Computed values

In₃Au₂Pd₂ [Cmmm] was studied in r²SCAN, where its states at the Fermi level per eV per atom of its element (Pd 4d) equals 0.20, its states at the Fermi level per eV per atom of its element (Au 5d) equals 0.090, its states at the Fermi level per eV per atom of its element (In 5s) equals 0.12 and its states at the Fermi level per eV per atom of its element (In 5p) equals 0.31. Within r²SCAN, RuV₃ [Immm] is found to have a states at the Fermi level per eV per atom of its element (V 3d) of 0.64 and a states at the Fermi level per eV per atom of its element (Ru 4d) of 0.22. Within r²SCAN, Zn₃Co₂La₂ [C2/m] is found to have a states at the Fermi level per eV per atom of its element (La 5d) of 0.68, a states at the Fermi level per eV per atom of its element (La 4f) of 0.084, a states at the Fermi level per eV per atom of its element (Co 3d) of 0.71 and a states at the Fermi level per eV per atom of its element (Zn 3d) of 0.008. Within r²SCAN, In₂IrMg₆ [Immm] is found to have a states at the Fermi level per eV per atom of its element (Ir 5d) of 0.45, a states at the Fermi level per eV per atom of its element (In 5s) of 0.035 and a states at the Fermi level per eV per atom of its element (In 5p) of 0.76. Al₈Ir₄Fe₃ [Pm3̄m] was studied in r²SCAN, where its states at the Fermi level per eV per atom of its element (Fe 3d) equals 0.93, its states at the Fermi level per eV per atom of its element (Ir 5d) equals 0.17 and its states at the Fermi level per eV per atom of its element (Al 3p) equals 0.14. Ga₂₁Ni₁₀Yb₄ [C2/m] was studied in r²SCAN, where its states at the Fermi level per eV per atom of its element (Yb 5d) equals 0.35, its states at the Fermi level per eV per atom of its element (Yb 4f) equals 1.29, its states at the Fermi level per eV per atom of its element (Ni 3d) equals 0.37, its states at the Fermi level per eV per atom of its element (Ga 4s) equals 0.040 and its states at the Fermi level per eV per atom of its element (Ga 4p) equals 0.21. In₄Zn₃MgCa₂ [P4̄m2] was studied in r²SCAN, where its states at the Fermi level per eV per atom of its element (Ca 3d) equals 0.36, its states at the Fermi level per eV per atom of its element (Zn 3d) equals 0.010, its states at the Fermi level per eV per atom of its element (In 5s) equals 0.044 and its states at the Fermi level per eV per atom of its element (In 5p) equals 0.59. SnGa₄In₄ [I4/mmm] was studied in r²SCAN, where its states at the Fermi level per eV per atom of its element (In 5s) equals 0.11, its states at the Fermi level per eV per atom of its element (In 5p) equals 0.22, its states at the Fermi level per eV per atom of its element (Ga 4s) equals 0.094, its states at the Fermi level per eV per atom of its element (Ga 4p) equals 0.25, its states at the Fermi level per eV per atom of its element (Sn 5s) equals 0.084 and its states at the Fermi level per eV per atom of its element (Sn 5p) equals 0.34.